When an Ir interstitial (Irᵢ) in α-quartz silica (total spin moment of 0 μB in the -1 charge state and 1 μB in the -2 charge state, with a metastable structure in the -2 charge state) is calculated with r²SCAN (remark: one vibration describes it poorly; one charge would lose its carrier to a band; such barriers missed their lab check, and real ones can be far lower), the classical electron capture barrier at charge -1 from the configuration coordinate diagram is 0.87 eV.

We ran r²SCAN on N replacing O (N_O) in monoclinic hafnia (at the 4e position, surrounded by 3 hafnium and 1 oxygen atoms averaging 2.19 Å away) (remark: this charge state isn't settled) and found that its nitrogen Bader net charge at a total defect charge of +3 is -0.18 e.

When the etch reaction Ru(s) + 2 HCl(g) + 2 PMe3(g) → RuCl2(PMe3)2(g) + H2(g) of bulk Ru (space group P63/mmc) is calculated with rev-vdW-DF2//r2SCAN+rVV10 (remark: only r2SCAN+rVV10 has a lab check's verdict), the overall reaction energy per removed atom is -1.10 eV.

When an O atom (bonded to 2 In and 2 Zn; 2.72 Å from the defect) at an O vacancy holding one H (charge +1; as H on metal; the missing O was bonded to 3 In and 1 Zn; nearest metals Zn at 1.8 Å, In at 2.1 Å, In at 2.4 Å, In at 2.5 Å and Ga at 3.6 Å) in amorphous InGaZnO₄ (a-InGaZnO₄) is calculated with LAK on r2SCAN geometries (remark: such values missed their lab check; a learned potential made the glass), the ¹⁷O quadrupole coupling C_Q (eQV_zz/h) is -1.82 MHz.

We ran r2SCAN-D4//ωB97X-D3(BJ) on the gas-phase dissociative electron attachment e⁻ + NiCpF → NiF⁻ + Cp (remark: not checked against measurements; a ground state's spin is unsure) and found that its thermodynamic threshold (T = 0 K) is 2.27 eV.

When the gas-phase reaction Sc(OAc)3 → Sc(OAc)2 + OAc is calculated with a collision-limit estimate on ωB97M(2)//PBE0-D3(BJ) (remark: not checked against measurements), the upper-bound log10 k(p→∞) at 200 °C, with k in s⁻¹ is -42.3, the upper-bound log10 k(p→∞) at 300 °C, with k in s⁻¹ is -31.4 and the upper-bound log10 k(p→∞) at 400 °C, with k in s⁻¹ is -23.7.

We ran GGA-PBEsol on TiO₂:Ta (rutile, 4 Ta_Ti and 1 V_Ti in 16 formula units) (lowest-energy arrangement identified, zero stress, space group C2, ideal rutile cell setting with a ≤ b) (remark: not checked against measurements; the rutile cell can't hold a distortion that may lower it; functionals disagree on whether it's polar; the cell is polar, so this may be a frozen ferroelectric's response; undoped rutile TiO2 comes out much too soft; includes local shifts around the defects) and found that its ionic dipole moment per unit volume from formal charges is 4.9 μC/cm2.

When aluminum interstitial at the extrinsic Frank partial in cubic silicon (Si) (space group Fd3̄m) (Burgers vector 1/3⟨111⟩, line along ⟨110⟩, fault plane (111), core structure: 5/7 ring, with every atom fourfold, one defect per 15.4 Å of line) is calculated with r²SCAN (remark: this method missed its lab check), the binding energy to the dislocation (positive = attractive) for a mid-gap Fermi level, charge state -1 at the core and +1 in the bulk is 1.52 eV and the defect–dislocation interaction energy at defect charge q = +1, with attraction counted as positive is 1.32 eV.

We ran PBEsol Born charges on the cell's unreacted N-H bonds (5, held in place) around the step N-H* + MoO2Cl2 → N-MoO2Cl* + HCl on AlN(101̄0) passivated with one NH₂ group on every outermost Al and one H atom on every outermost N (supercell cross-section 0.9 nm²) (remark: not checked against measurements; rough, from few k-points) and found that its total IR absorption intensity of these bonds' stretches in the step's initial state (E-field along the surface normal) is 114 km/mol.

When vacancy-mediated As diffusion on the Si sublattice in 4H-silicon carbide (path: the lowest for long-range travel within one plane, charge -2) is calculated with HSE (remark: a rival form or path lies close; not checked against measurements), the activation volume for migration (positive when the barrier increases with pressure) is -2.1 Å3.

We ran RPBE on an isolated Cu adatom on Mo(110) with 25% Ir in the top layer (remark: the same calculation in r2SCAN+rVV10 missed its lab check on metal adatoms; the added element's arrangement is assumed) and found that its E_b of the adatom relative to the free atom (negative = bound) is -2.956 eV.

We ran transition-state theory on r2SCAN+rVV10 on the reaction HfCp2Cl2 → Hf(C5H5)2Cl* + Cl* (HfCp2Cl2 = dichlorobis(cyclopentadienyl)hafnium) on bare platinum(111) (1.07 nm² supercell, gas pressure 10 Pa) (remark: this method missed its lab check on sticking probabilities; a lower, reacted state exists; its electronic state is in doubt; the product can fall back, so it assumes a further step that takes 1 s; the saddle covers only part of the step; the saddle may be that of another motion) and found that its log10 of the net rate per site in s⁻¹ at 150 °C, for this reaction in the absence of competing ones is -0.4, its log10 of the net rate per site in s⁻¹ at 250 °C, for this reaction in the absence of competing ones is -0.2, its log10 of the net rate per site in s⁻¹ at 350 °C, for this reaction in the absence of competing ones is -1.4 and its log10 of the net rate per site in s⁻¹ at 450 °C, for this reaction in the absence of competing ones is -3.1.

When a pair of neutral Mg and S atoms in vacuum (lowest-lying state found, measured from the free-atom dissociation limit) is calculated with scalar-relativistic r2SCAN (remark: not checked against measurements), the interaction potential at an internuclear distance of 0.125 Å is 9827.5 eV, the interaction potential at an internuclear distance of 0.15 Å is 7230.6 eV, the interaction potential at an internuclear distance of 0.2 Å is 4236.0 eV, the interaction potential at an internuclear distance of 0.25 Å is 2662.0 eV, the interaction potential at an internuclear distance of 0.3 Å is 1778.5 eV and the interaction potential at an internuclear distance of 0.35 Å is 1256.3 eV.

When a defect pair of C replacing Al and a H interstitial (C_Al–Hᵢ) in α-aluminum oxide (space group R3̄c) (charge +1, spin 1/2, about C1 symmetry, nucleus: O with 1 C at 1.39 Å and 3 Al at 1.95 to 2.22 Å, 1.39 Å from the atom with the most spin) is calculated with r2SCAN on HSE06 geometries (remark: this charge is never the stable one; in a test radical the isotropic part was over 25% off the all-electron value), the ¹⁷O Fermi contact term is -21.5 MHz and the anisotropic part b of the ¹⁷O hyperfine interaction (A∥ = a_iso + 2b) is -14.1 MHz.

When the Wulff shape of tetragonal (P42/nmc) Hf0.5Zr0.5O2 (indexed on the primitive cell, with water at a chemical potential of -1.0 eV from a free molecule's energy at 0 K, built from the faces (001), (100), (101), (110), (112)) is calculated with r2SCAN+rVV10 (remark: not checked against measurements), the area share of the (101) faces is 21 %, the area share of the (001) faces is 7 %, the area share of the (110) faces is 30 %, the area share of the (100) faces is 8 % and the area share of the (112) faces is 34 %.

When an O monovacancy close to the am-SiO₂/beta-Ga₂O₃(2̄01) heterointerface (1.0 Å into the β-Ga2O3 from interface 1, total charge +1, reaction: H in the O vacancy → the vacancy + H on a nearby anion) is calculated with HSE06 + transition-state theory with a kT/h prefactor (remark: one path at one site in one model; not checked against measurements), the decadic logarithm of the forward rate constant in 1/s, corrected for zero-point energy, at 125 °C is -8.1, the decadic logarithm of the forward rate constant in 1/s, corrected for zero-point energy, at 400 °C is 0.7, the log10 k_r (s⁻¹, ZPE-corrected, T = 125 °C) is -17.0 and the log10 k_r (s⁻¹, ZPE-corrected, T = 400 °C) is -4.5.

When CHCHCHCHC on Ni(111) is calculated with rev-vdW-DF2 (remark: this method missed its lab check), the ΔE_form (ref. CH₄(g) and H₂(g)) is 5.12 eV.

We ran transition-state theory on r2SCAN+rVV10 on MoO2Cl2 adsorbed on a full inhibitor layer of butanethiol (bound by BuSH → C4H9S* + ½ H2; 6.1 per nm²) on bare Cu(111) (1.48 nm² cell, gas at 10 Pa) (remark: not checked against measurements; with estimated vibrations) and found that its log10 θ_mol,eq (fractional, non-reactive) at 400 °C is -9.2.

We ran HSE on substrate-free 1L 2H-MoTe₂ with one Mo adatom (remark: the same atoms are lower as another defect; such sites, shapes and spins missed their lab check) and found that its total magnetic moment (spin only) in charge state +1 is 5 μB and its total magnetic moment (spin only) in charge state 0 is 6 μB.

When Mg/Ta co-substituted wurtzite AlN with cation-site fractions of 25% Mg and 12.5% Ta ((0001) thin film, in-plane biaxial strain -1%, one Al₃₀Mg₁₂Ta₆N₄₈ quasirandom supercell, homogeneous ferroelectric switching along the path through the planar h-BN-like configuration) is calculated with HSE06 on r2SCAN+rVV10 geometries (remark: not checked against measurements), the ferroelectric switching barrier is 298.3 meV per formula unit.